We ran LAK on HfTiO4 [Pc] and found that its theoretical direct band gap is 4.002 eV.
We ran PBE on ordered Cd₀.₅Hg₀.₅Te [No. 156] (under 1.5 GPa pressure) (remark: doubtful: the gap is so narrow that the bands may be crossed or inverted) and found that its theoretical direct band gap is 0.037 eV.
We ran PBEsol on an atomically thin sheet of CaSn₃O₄ and found that its theoretical direct band gap is 1.885 eV.
We ran GLLB-SC on YGa₂Al₃N₆ [No. 156] ((112̄0) biaxial strain, ε = +3%) and found that its theoretical direct band gap is 3.212 eV.